| compound | space group | functional | result |
|---|---|---|---|
| Fr2BiCuCl6 | Fm-3m | r²SCAN shifted to the HSE06 gap + spin-orbit coupling | α_dir(589 nm) 0.00 per μm; maximum theoretical PV efficiency for a 0.5-micrometer-thick absorber (direct absorption only) 10.1 % |
| Ga2Se2S | Cc, #9 | r2SCAN | electron density-of-states effective mass 0.23 m₀; conduction-band effective DOS at room temperature 2.7e+18 cm⁻³; gap to the next-higher conduction band 0.39 eV; m_h 1.2 m₀; effective hole mass for density of states calculations 1.9 m₀; valence band effective density of states N_v at room temperature 6.8e+19 cm⁻³ |